orthorhombic ordered In0.25Al0.75Sb in Pmm2, #25, -1.5% isotropic strain within the (100) plane; HSE06@PBE; calculated VBM–CBM gap: 1.30 eV
trigonal ordered HfSe0.5Te1.5 in P3m1, #156, at p = 6 GPa; PBE+D3(BJ); near-Fermi-level density of states (DOS, window half-width ≈ 0.2 eV): 0.401 states/eV per atom
orthorhombic Al3B5N8 in Pmm2, #25, at p = 3 GPa; rev-vdW-DF2 (remark: doubtful); directionally averaged hole effective mass (harmonic mean): 1.229 m0
cubic ordered Cd0.25Zn0.75Te in P-43m, #215; LDA; average volume per atom: 28.3 Å3/atom